First-principles data

At the r²SCAN level, ScZr2Fe4Ge4 (Immm) shows an electrons per atom (filled shells, Sc 3d) of 1.9, a band centre from the Fermi level (filled shells, Sc 3d) of -2.16 eV, an electrons per atom (filled shells, Zr 4d) of 3.2, a band centre from the Fermi level (filled shells, Zr 4d) of -2.44 eV, an electrons per atom (filled shells, Fe 3d) of 6.8 and a band centre from the Fermi level (filled shells, Fe 3d) of -2.62 eV. At the r²SCAN level, Sr2Zn2O2SeS (P3m1) shows an electrons per atom (filled shells, Zn 3d) of 10, a band centre from the valence band top (filled shells, Zn 3d) of -5.85 eV, an electrons per atom (filled shells, O 2p) of 5.4, a band centre from the valence band top (filled shells, O 2p) of -1.69 eV, an electrons per atom (filled shells, Se 4p) of 5.3 and a band centre from the valence band top (filled shells, Se 4p) of -1.99 eV. According to r²SCAN+U, Li2NiSn3O8 (R-3m) has an electrons per atom (filled shells, Ni 3d) of 8.2, a band centre from the valence band top (filled shells, Ni 3d) of -2.21 eV, an electrons per atom (filled shells, Sn 5s) of 0.7, a band centre from the valence band top (filled shells, Sn 5s) of -6.54 eV, an electrons per atom (filled shells, Sn 5p) of 0.9 and a band centre from the valence band top (filled shells, Sn 5p) of -4.09 eV. According to r²SCAN, Sr2CaIrO6 (P21/c) has an electrons per atom (filled shells, Ir 5d) of 6.0, a band centre from the valence band top (filled shells, Ir 5d) of -5.07 eV, an electrons per atom (filled shells, O 2p) of 5.1 and a band centre from the valence band top (filled shells, O 2p) of -2.57 eV. According to r²SCAN+U, Mn2Ti3Nb(PO4)6 (R3) has an electrons per atom (filled shells, Mn 3d) of 5.1, a band centre from the valence band top (filled shells, Mn 3d) of -4.18 eV, an electrons per atom (filled shells, Ti 3d) of 2.1, a band centre from the valence band top (filled shells, Ti 3d) of -3.62 eV, an electrons per atom (filled shells, Nb 4d) of 2.6 and a band centre from the valence band top (filled shells, Nb 4d) of -7.37 eV. According to r²SCAN, Rh2WIn (P4/mmm) has an electrons per atom (filled shells, Rh 4d) of 8.3, a band centre from the Fermi level (filled shells, Rh 4d) of -3.05 eV, an electrons per atom (filled shells, W 5d) of 4.7, a band centre from the Fermi level (filled shells, W 5d) of -3.10 eV, an electrons per atom (filled shells, In 5s) of 1.0 and a band centre from the Fermi level (filled shells, In 5s) of -7.00 eV. At the r²SCAN level, C14 YOs2 (P63/mmc) shows an electrons per atom (filled shells, Y 4d) of 2.2, a band centre from the Fermi level (filled shells, Y 4d) of -2.68 eV, an electrons per atom (filled shells, Os 5d) of 6.9 and a band centre from the Fermi level (filled shells, Os 5d) of -3.00 eV. At the r²SCAN+rVV10 level, CsCu2TaSe4 (Ama2) shows an electrons per atom (filled shells, Cs 5p) of 6.0, a band centre from the valence band top (filled shells, Cs 5p) of -8.33 eV, an electrons per atom (filled shells, Cu 3d) of 9.7, a band centre from the valence band top (filled shells, Cu 3d) of -2.12 eV, an electrons per atom (filled shells, Ta 5d) of 3.9 and an electrons per atom (filled shells, Se 4p) of 4.7. At the r²SCAN level, CuAsP (P21/c) shows an electrons per atom (filled shells, P 3p) of 3.4 and a band centre from the valence band top (filled shells, P 3p) of -4.83 eV. At the r²SCAN+rVV10 level, C4H7N3O2S (P2/c) shows an electrons per atom (filled shells, N 2p) of 3.9, a band centre from the valence band top (filled shells, N 2p) of -7.05 eV, an electrons per atom (filled shells, S 3p) of 4.4 and a band centre from the valence band top (filled shells, S 3p) of -1.44 eV. At the r²SCAN level, Zr2Pd4Cu3 (C2/m) shows an electrons per atom (filled shells, Zr 4d) of 3.0, a band centre from the Fermi level (filled shells, Zr 4d) of -2.84 eV, an electrons per atom (filled shells, Pd 4d) of 9.3, a band centre from the Fermi level (filled shells, Pd 4d) of -3.47 eV, an electrons per atom (filled shells, Cu 3d) of 9.7 and a band centre from the Fermi level (filled shells, Cu 3d) of -2.91 eV. At the r²SCAN level, Ba3LaNb3O12 (R3m) shows an electrons per atom (filled shells, Ba 5p) of 5.9, a band centre from the valence band top (filled shells, Ba 5p) of -10.04 eV, an electrons per atom (filled shells, La 5d) of 1.1, a band centre from the valence band top (filled shells, La 5d) of -2.58 eV, an electrons per atom (filled shells, La 4f) of 0.2 and a band centre from the valence band top (filled shells, La 4f) of -1.69 eV. According to r²SCAN+rVV10, Tl3Zn2Cl2F5 (I4/mmm) has an electrons per atom (filled shells, Cl 3p) of 5.4, a band centre from the valence band top (filled shells, Cl 3p) of -2.90 eV, an electrons per atom (filled shells, F 2p) of 5.7 and a band centre from the valence band top (filled shells, F 2p) of -4.13 eV. According to r²SCAN, Nb4BTe5 (C2/m) has an electrons per atom (filled shells, Nb 4d) of 4.2, a band centre from the Fermi level (filled shells, Nb 4d) of -2.73 eV, an electrons per atom (filled shells, B 2p) of 2.5, a band centre from the Fermi level (filled shells, B 2p) of -3.15 eV, an electrons per atom (filled shells, Te 5s) of 1.8 and a band centre from the Fermi level (filled shells, Te 5s) of -11.51 eV. According to r²SCAN, Mg4CoSn (Immm) has an electrons per atom (filled shells, Co 3d) of 8.1, a band centre from the Fermi level (filled shells, Co 3d) of -1.89 eV, an electrons per atom (filled shells, Sn 5s) of 1.8, a band centre from the Fermi level (filled shells, Sn 5s) of -7.55 eV, an electrons per atom (filled shells, Sn 5p) of 4.4 and a band centre from the Fermi level (filled shells, Sn 5p) of -2.59 eV. At the r²SCAN+rVV10 level, EuAl2Te4 (P4/nbm) shows an electrons per atom (filled shells, Te 5p) of 4.4 and a band centre from the valence band top (filled shells, Te 5p) of -3.32 eV. At the r²SCAN level, TiSn2V2S6 (C2/m) shows an electrons per atom (filled shells, Ti 3d) of 2.6, a band centre from the Fermi level (filled shells, Ti 3d) of -3.50 eV, an electrons per atom (filled shells, Sn 5s) of 1.7, a band centre from the Fermi level (filled shells, Sn 5s) of -6.41 eV, an electrons per atom (filled shells, Sn 5p) of 1.9 and an electrons per atom (filled shells, V 3d) of 3.7. According to r²SCAN+rVV10, Cs2RbSbBr6 (P21/c) has an electrons per atom (filled shells, Sb 5p) of 2.1, an electrons per atom (filled shells, Br 4p) of 5.6 and a band centre from the valence band top (filled shells, Br 4p) of -1.63 eV. According to r²SCAN, Hf3Ni3As4 (I-43d) has an electrons per atom (filled shells, Hf 5d) of 3.0, a band centre from the valence band top (filled shells, Hf 5d) of -2.90 eV, an electrons per atom (filled shells, Ni 3d) of 8.9, a band centre from the valence band top (filled shells, Ni 3d) of -2.29 eV, an electrons per atom (filled shells, As 4s) of 1.6 and a band centre from the valence band top (filled shells, As 4s) of -11.44 eV. According to r²SCAN, Li2SiSeS2 (Cmc21) has an electrons per atom (filled shells, Si 3p) of 2.2, an electrons per atom (filled shells, Se 4p) of 4.6, a band centre from the valence band top (filled shells, Se 4p) of -2.06 eV, an electrons per atom (filled shells, S 3p) of 5.0 and a band centre from the valence band top (filled shells, S 3p) of -1.57 eV. According to r²SCAN, Ca5Si4 (C2/m) has an electrons per atom (filled shells, Si 3p) of 3.8 and a band centre from the Fermi level (filled shells, Si 3p) of -2.44 eV. According to r²SCAN, PrGeBO5 (P31) has an electrons per atom (filled shells, Pr 5d) of 1.1, a band centre from the valence band top (filled shells, Pr 5d) of -2.68 eV, an electrons per atom (filled shells, Ge 4s) of 0.6, a band centre from the valence band top (filled shells, Ge 4s) of -7.16 eV, an electrons per atom (filled shells, Ge 4p) of 1.0 and a band centre from the valence band top (filled shells, Ge 4p) of -4.01 eV. According to r²SCAN, SrCu4BiP2 (P4/mmm) has an electrons per atom (filled shells, P 3p) of 4.4 and a band centre from the Fermi level (filled shells, P 3p) of -3.45 eV. According to r²SCAN, Ba3Rh2In (P21/c) has an electrons per atom (filled shells, Ba 5p) of 5.9, a band centre from the Fermi level (filled shells, Ba 5p) of -13.83 eV, an electrons per atom (filled shells, Rh 4d) of 8.9, a band centre from the Fermi level (filled shells, Rh 4d) of -1.69 eV, an electrons per atom (filled shells, In 5s) of 1.5 and a band centre from the Fermi level (filled shells, In 5s) of -5.53 eV. At the r²SCAN level, In3GaF6 (Fmmm) shows an electrons per atom (filled shells, Ga 4p) of 0.6, a band centre from the valence band top (filled shells, Ga 4p) of -5.60 eV, an electrons per atom (filled shells, F 2p) of 5.6 and a band centre from the valence band top (filled shells, F 2p) of -4.36 eV. At the r²SCAN level, MnRuZn2 (I4/mmm) shows an electrons per atom (filled shells, Mn 3d) of 5.7, a band centre from the Fermi level (filled shells, Mn 3d) of -2.91 eV, an electrons per atom (filled shells, Ru 4d) of 7.9, a band centre from the Fermi level (filled shells, Ru 4d) of -2.10 eV, an electrons per atom (filled shells, Zn 3d) of 10 and a band centre from the Fermi level (filled shells, Zn 3d) of -7.36 eV. According to r²SCAN, Fe5CoPt4 (Pmmm) has an electrons per atom (filled shells, Fe 3d) of 6.5, a band centre from the Fermi level (filled shells, Fe 3d) of -3.34 eV, an electrons per atom (filled shells, Co 3d) of 7.8, a band centre from the Fermi level (filled shells, Co 3d) of -2.44 eV, an electrons per atom (filled shells, Pt 5d) of 9.1 and a band centre from the Fermi level (filled shells, Pt 5d) of -3.90 eV. According to r²SCAN, ZnZr4N2S (P-6m2) has an electrons per atom (filled shells, Zn 3d) of 9.9, a band centre from the Fermi level (filled shells, Zn 3d) of -6.95 eV, an electrons per atom (filled shells, Zr 4d) of 2.8, a band centre from the Fermi level (filled shells, Zr 4d) of -3.06 eV, an electrons per atom (filled shells, N 2p) of 4.1 and a band centre from the Fermi level (filled shells, N 2p) of -5.40 eV. At the r²SCAN+rVV10 level, C13H12N4O (P-1) shows an electrons per atom (filled shells, N 2p) of 3.3 and a band centre from the valence band top (filled shells, N 2p) of -4.34 eV. According to r²SCAN+U, ZnIn2CrF6 (I4/mmm) has an electrons per atom (filled shells, Cr 3d) of 4.3, a band centre from the valence band top (filled shells, Cr 3d) of -1.74 eV, an electrons per atom (filled shells, F 2p) of 5.7 and a band centre from the valence band top (filled shells, F 2p) of -5.76 eV. At the r²SCAN level, TmTiO3Cl (C2/m) shows an electrons per atom (filled shells, Tm 5d) of 1.2, a band centre from the valence band top (filled shells, Tm 5d) of -2.34 eV, an electrons per atom (filled shells, Ti 3d) of 1.9, a band centre from the valence band top (filled shells, Ti 3d) of -2.83 eV, an electrons per atom (filled shells, O 2p) of 4.9 and a band centre from the valence band top (filled shells, O 2p) of -1.92 eV. At the r²SCAN+rVV10 level, Tl3HfSb3Se8 (R-3m) shows an electrons per atom (filled shells, Sb 5p) of 2.4, an electrons per atom (filled shells, Se 4p) of 4.5 and a band centre from the valence band top (filled shells, Se 4p) of -2.68 eV.